## a-InGaZnO4 slab with a surface OH concentration of 6.9 per nm², reaction O-InMe(dmp)* + H2O → O-In(OH)(dmp)* + CH4 (co-reactant's ligand exchange; following O-H* + InMe2(dmp) → O-InMe(dmp)* + CH4; the grafted In is bonded to two O of the surface; dmp = 3-dimethylaminopropyl), 1.16 nm² surface cell
HSE06-D3(BJ)//r2SCAN+rVV10 results
remark: one patch of a glass that a learned potential made
computed E_gap (thin slab, incl. surface states, before reaction): 2.79 eV
pre-reaction HOMO level of the slab relative to E_vac: -5.93 eV
lowest unoccupied orbital energy of the unreacted slab on the vacuum scale: -3.14 eV
computed energy gap of the thin slab including surface states at the reaction's saddle point: 2.02 eV
computed thin-slab band gap including surface states after the reaction and removal of any gaseous product: 2.70 eV
top of the slab's occupied states referenced to vacuum after the step once any gaseous product has left: -6.21 eV

## aqueous cleavage of the Si-O bond of Si(OH)2-O in the ring Si(OH)2O(SiH2O) (a cluster model of strained SiO2) by HF with H3O⁺, with 3 extra water molecules treated explicitly, 1 mol L⁻¹ preassembled etchant, via an associative pathway
LC-ωPBE-D3(BJ)/SMD//B3LYP-D4 results
remark: this method missed its lab check; in ωB97M-V/SMD it lies below a neighboring minimum, so is no barrier from that side
G(TS2) − G(separated reactants) for Si–O bond breaking with H transfer at 25 °C: -17.3 kJ mol⁻¹

## Pb2ZrTiO6 in No. 160, hafnium at the lead position, site 3a, first shell 9 × O at 2.77 Å on average, μi = μi(elemental)
rev-vdW-DF2 with HSE06 band edges results
remark: a lower state may be missing; not checked against measurements
energy of defect formation with the Fermi level at the gap centre: -4.31 eV
q minimizing the formation energy E_f(q) at EF = Eg/2 above the VBM: 2 e

## tin–oxygen bond rupture by H2O2 in water, with the oxygen–oxygen bond preserved, for the Sn(OH)3–OSi(OH)3 cluster representing tin silicate, extra explicit waters: 3, etchant: 1 M, path: new group binds to the metal first
ωB97M-V/SMD//B3LYP-D4 results
remark: this method missed its lab check; the metal has fewer neighbors than in many solids, so may react far more easily than its film; the metal may hold too few waters; ωB97M-V's barriers on metals are below measured ones; forms with a further bridge, which can be much lower, were left out
maximum Gibbs energy rise from the reactants or any minimum to a later transition state at 25 °C: 52.6 kJ mol⁻¹
log10 of the Eyring rate constant per bond (s⁻¹) at 25 °C and 1 M etchant: 3.6